Calculated properties

* GaN, (Ca_Ga + Li_Ga) complex, charge -2, spin 1/2, about Cs symmetry, nucleus: Ga with 4 N at 1.94 to 1.96 Å, 3.35 Å from the atom with the most spin: DD-PBE0 on HSE06 geometries (remark: the isotropic part lacks core polarization) isotropic hf interaction constant a of ⁶⁹Ga -6.20 MHz, ⁶⁹Ga anisotropic hyperfine parameter b (A∥ = a + 2b) 0.48 MHz